{"compound": "the reaction AlH(CH3)Cl* → AlH(CH3)* + Cl* on Al/Cu-terminated η2-CuAl(001) (axes b < c < a)", "method": "optB88-vdW//rev-vdW-DF2", "remark": "the same calculation in rev-vdW-DF2 missed its lab check", "activation barrier from the adsorbed reactant [eV]": 0.40, "energy of the transition state relative to the gas-phase reactant [eV]": -1.70}
{"compound": "reaction Rh(MeCp)* → Rh(cyclo[C(CH2)CHCHCHCH])* + H* on Rh(211) precovered with 5.6 O per nm²", "system": "simulation cell of 1.07 nm² in the surface plane", "method": "rev-vdW-DF2", "remark": "this method missed its lab check on clean surfaces' barriers; the search may have missed a lower arrangement of the layer", "activation barrier from the adsorbed reactant [eV]": 0.83, "reverse activation barrier from the separately adsorbed products [eV]": 0.97}
{"compound": "the reaction H2* → 2 H* on Al/Ni-terminated NiAl(110) precovered with 8.5 CH3 per nm²", "system": "0.94 nm² cell", "method": "RPBE//rev-vdW-DF2", "remark": "DFT didn't follow the whole path", "activation barrier from the adsorbed reactant [eV]": 1.18, "reverse activation barrier from the separately adsorbed products [eV]": 1.28, "energy of the transition state relative to the gas-phase reactant [eV]": 1.19}
{"compound": "the reaction Ni(iPr-dad)2* → Ni(CH3CH(CH3)NCHCHNC(CH3)CH3)(iPr-dad)* + H* on Ni/Si-terminated NiSi(111) precovered with 3.9 Cl per nm²", "system": "1.54 nm² cell, iPr-dad: 1,4-diisopropyl-1,4-diazabutadiene", "method": "optB88-vdW//rev-vdW-DF2", "remark": "the same calculation in rev-vdW-DF2 missed its lab check on clean surfaces' barriers; includes a transfer of charge that depends on the cell, and is probably overstated; the layer rearranges into a higher form than its reference, and a lower one may exist; the search may have missed a lower arrangement of the layer", "activation barrier from the adsorbed reactant [eV]": 0.63}
{"compound": "dissociation of adsorbed CH3OH to adsorbed CH3 and OH on the Mo(321) surface with CO preadsorbed at a coverage of 9.0 nm⁻²", "system": "simulation cell of 1.11 nm² in the surface plane", "method": "r2SCAN+rVV10//rev-vdW-DF2", "remark": "the same calculation in rev-vdW-DF2 missed its lab check on clean surfaces' barriers; the layer has a lower arrangement that the search missed; the search may have missed a lower arrangement of the layer; the barrier may be too low, as DFT didn't follow the whole path", "activation barrier from the adsorbed reactant [eV]": 1.47, "energy of the transition state relative to the gas-phase reactant [eV]": 0.30}
{"compound": "the reaction BHF2* → BHF* + F* on Pt(111)", "method": "rev-vdW-DF2", "remark": "this method missed its lab check; only an estimate, as no saddle converged; further bonds break past the saddle; the top lies below the separated reactants or products", "activation barrier from the adsorbed reactant [eV]": 0.63, "energy of the transition state relative to the gas-phase reactant [eV]": 0.53}
{"compound": "the reaction Ni(CH2CHCH2)2* → Ni(CH2CHCH2)(CH2CHCH)* + H* on Ni-terminated δ-Ni2Si(100) (axes b < a < c) precovered with 13.4 Si per nm²", "system": "1.05 nm² cell", "method": "RPBE//rev-vdW-DF2", "remark": "the surface itself rearranges", "activation barrier from the adsorbed reactant [eV]": 1.36, "energy of the transition state relative to the gas-phase reactant [eV]": -0.46}
{"compound": "SiBrI* → SiI* + Br* elementary reaction on Si-terminated ZrSi2 ((021) facet, axes c < a < b)", "method": "optB88-vdW//rev-vdW-DF2", "remark": "the same calculation in rev-vdW-DF2 missed its lab check", "activation barrier from the adsorbed reactant [eV]": 0.16}
{"compound": "Hf(NH2)Br4* dissociation to Hf(NH2)Br3* + Br* on the HfN(100) surface exposing both Hf and N", "method": "optB88-vdW//rev-vdW-DF2", "remark": "the same calculation in rev-vdW-DF2 missed its lab check", "activation barrier from the adsorbed reactant [eV]": 0.46}
{"compound": "the reaction SiH3Cl* → SiH2Cl* + H* on Ru/Si-terminated CsCl-type RuSi(110) precovered with 2.1 tmm per nm²", "system": "0.97 nm² cell, tmm: trimethylenemethane", "method": "optB88-vdW//rev-vdW-DF2", "remark": "the same calculation in rev-vdW-DF2 missed its lab check on clean surfaces' barriers; it may split as it lands", "activation barrier from the adsorbed reactant [eV]": 0.27}
{"compound": "dissociation of adsorbed Pt(CH3)2(CO)2 into adsorbed Pt(CH2)(CH3)(CO)2 and adsorbed H on the Si-terminated (011) surface of PtSi (b < a < c setting) precovered with 15.8 Si per nm²", "system": "simulation cell of 1.58 nm² in the surface plane", "method": "rev-vdW-DF2", "remark": "this method missed its lab check on clean surfaces' barriers; the surface itself rearranges; the search may have missed a lower arrangement of the layer; a lower path, on which other bonds change too, may exist", "activation barrier from the adsorbed reactant [eV]": 1.42, "energy of the transition state relative to the gas-phase reactant [eV]": 0.34}
{"compound": "the reaction MoF5* → MoF4* + F* on Si-terminated Mo3Si(110) precovered with 5.9 CH3 per nm²", "system": "1.35 nm² cell", "method": "optB88-vdW//rev-vdW-DF2", "remark": "the same calculation in rev-vdW-DF2 missed its lab check on clean surfaces' barriers; the layer rearranges into a higher form than its reference, and a lower one may exist; the surface itself rearranges; further bonds break past the saddle", "activation barrier from the adsorbed reactant [eV]": 0.35}
{"compound": "the reaction AlI3* → AlI2* + I* on Al/Co-terminated CoAl(110) precovered with 3.3 I per nm²", "system": "0.91 nm² cell", "method": "optB88-vdW//rev-vdW-DF2", "remark": "the same calculation in rev-vdW-DF2 missed its lab check on clean surfaces' barriers", "activation barrier from the adsorbed reactant [eV]": 0.23, "energy of the transition state relative to the gas-phase reactant [eV]": -2.46, "energy of the transition state less that on the clean surface, both relative to the gas [eV]": 0.82}
{"compound": "reaction CO* → C* + O* on Al-terminated Ni2Al3(10-11)", "method": "rev-vdW-DF2", "remark": "this method missed its lab check", "activation barrier from the adsorbed reactant [eV]": 0.53, "energy of the transition state relative to the gas-phase reactant [eV]": -0.87}
{"compound": "dissociation of adsorbed CH3CHCH2 into adsorbed CH2CHCH2 and adsorbed H on the Si-terminated (011) surface of IrSi (b < a < c setting) precovered with 15.3 Si per nm²", "system": "simulation cell of 1.57 nm² in the surface plane", "method": "RPBE//rev-vdW-DF2", "remark": "the surface itself rearranges; the barrier may be too high, as the path starts above the reactants' lowest state; the layer is metastable", "activation barrier from the adsorbed reactant [eV]": 1.50}
{"compound": "the reaction Ru(C2H5)Cp(CO)2* → RuCp(CO)2* + C2H5* on Ru(10-15) precovered with 4.1 C2H5 per nm²", "system": "1.69 nm² cell", "method": "rev-vdW-DF2", "remark": "this method missed its lab check on clean surfaces' barriers", "activation barrier from the adsorbed reactant [eV]": 0.68}